| Compound | Functional | Result |
|---|---|---|
| oxygen-bridged dimer NC–Si(NH)–O–Si–H on a surface strained by +1.5% | VASP (PBE, half hole) | core-level shift (CLS) of N 1s -0.82 eV; Si 2p binding energy shift of the left atom 1.47 eV |
| F–Si(NH)–NH–Si–OCH3 dimers | VASP (PBE, initial state) | core-level shift (CLS) of N 1s -0.10 eV; shift in 2p binding energy of the Si atom on the right 0.72 eV |